Simulation summary

HSE06 gives the Si⁰–Si¹⁺–O diffusion step of silicon at the interface of SiO2 with (110)-oriented silicon (structural model C, entry 47, 2.35 Å Si–Si separation, 141° Si–O–Si angle) subjected to a strain of +3.2% a formation energy with respect to the atom in crystalline silicon of 4.17 eV, an energy change ΔE of the diffusion jump of -1.63 eV and an activation barrier E_a for the diffusion jump of 0.7 eV.